Computed values

formula	space group	system	functional	result
HfZrO4	Cmmm	Ti on Zr's site	r2SCAN with HSE06 band edges	zero-phonon line (ZPL) for hole capture at q = -1 3.84 eV; relaxation energy E$_{rel}$ (hole capture, initial charge -1) 1.10 eV; average phonon energy for hole capture in charge state -1 74 meV; lower bound on the Huang–Rhys factor S for hole capture in charge state -1 14.9; classical hole capture barrier from the configuration coordinate diagram (initial charge -1) 1.70 eV; vertical emission energy for radiative hole capture by the -1 state 2.74 eV
lithium beryllium phosphide (LiBeP)	P4/nmm	P interstitial	r2SCAN with HSE06 band edges	zero-phonon line (ZPL) for hole capture at q = 0 0.91 eV; relaxation energy E$_{rel}$ (hole capture, initial charge 0) 1.11 eV